We ran r2SCAN+rVV10 on initially unpassivated silver (100) surface with fluorine adsorbed to an areal density of 9.0 atoms/nm² (1.33 nm² surface cell) and found that its average Bader charge on added F atoms coordinated to 4 Ag is -0.70 e and its d(F-Ag), mean for added F bonded to 4 Ag is 2.334 Å.